Calculated properties

compound, symmetry, theory, result
KAcPo2, I4_1/amd, r2SCAN+rVV10, density 6.75 g/cm³; energy above competing phases 38 meV/atom; cohesive energy 3.87 eV/atom
CsKO, P2_1/c, r2SCAN, density 3.74 g/cm³; energy above competing phases 50 meV/atom; cohesive energy 2.55 eV/atom
SrGa2Cl8, I-4, r2SCAN+rVV10, density 2.91 g/cm³; energy above competing phases 17 meV/atom; cohesive energy 3.50 eV/atom
BaCdTe2, P6_3mc, r2SCAN, density 5.18 g/cm³; energy above competing phases 154 meV/atom; cohesive energy 3.10 eV/atom
KLi2PS4, I-42m, r2SCAN, density 2.06 g/cm³; energy above competing phases -18 meV/atom; cohesive energy 3.53 eV/atom
CaMg3Pd2, P6/mmm, PBEsol, density 4.41 g/cm³; states at Fermi level 0.46 per eV per atom
SrRhHgH, P-6m2, r2SCAN, density 8.82 g/cm³; energy above competing phases 49 meV/atom; cohesive energy 2.96 eV/atom; states at Fermi level 0.30 per eV per atom
half-Heusler LiAuSb, -, r2SCAN, density 8.52 g/cm³; energy above competing phases -90 meV/atom; states at Fermi level 0.38 per eV per atom
KBiSe2, R-3m, r2SCAN, density 5.51 g/cm³; energy above competing phases -59 meV/atom; cohesive energy 2.97 eV/atom
LiMg4InSn, P4/mmm, PBEsol, density 3.52 g/cm³; states at Fermi level 0.27 per eV per atom
Al2Te5, C2/m, optB86b-vdW, density 5.12 g/cm³; energy above competing phases -12 meV/atom
HgF2 (mercury(II) fluoride), Pnma, r2SCAN+D4, density 10.29 g/cm³; energy above competing phases -221 meV/atom